Computed values

PBEsol on HSE06 geometries predicts that Si_Ge–V_Ge in tetragonal germania (q = -3, S = 1/2, approximately C1 symmetry) has a summed spin population Σρ(Ge) of -0.01 electrons, a summed spin population Σρ(O) of 1.02 electrons and a summed spin population Σρ(Si) of -0.01 electrons.
r2SCAN on HSE06 geometries predicts that Ge_Y–N_O in C-type yttria (charge state +1, total spin 1/2, Y site with CN = 6 (avg. Y–O 2.28 Å), point group ≈ C1) has a summed spin population Σρ(Ge) of -0.01 electrons, a summed spin population Σρ(N) of 0.84 electrons, a summed spin population Σρ(O) of 0.16 electrons and a summed spin population Σρ(Y) of 0.01 electrons.
HSE predicts that Ge_Si–Mg_Si in β-silicon nitride (Q = -1, S = 1/2, point group ~Cs) has a summed spin population Σρ(Ge) of 0.00 electrons, a summed spin population Σρ(Mg) of 0.00 electrons, a summed spin population Σρ(N) of 1.00 electrons and a summed spin population Σρ(Si) of 0.00 electrons.
DD-PBE0 on HSE06 geometries predicts that Pd_Si in zinc-blende SiGe (ordered alloy, q = +1, S = 1/2, approximately C_3v symmetry) (remark: sensitive to the k-mesh) has a summed spin population Σρ(Ge) of 0.53 electrons, a summed spin population Σρ(Pd) of 0.19 electrons and a summed spin population Σρ(Si) of 0.28 electrons.
HSE gives Ge_Zr–V_O in monoclinic zirconium dioxide (P21/c) (charge state +1, total spin 1/2, O site with CN = 3 (avg. O–Zr 2.09 Å), point group ≈ C1) (remark: this charge is never the stable one) a summed spin population Σρ(Ge) of 0.48 electrons, a summed spin population Σρ(O) of 0.48 electrons and a summed spin population Σρ(Zr) of 0.04 electrons.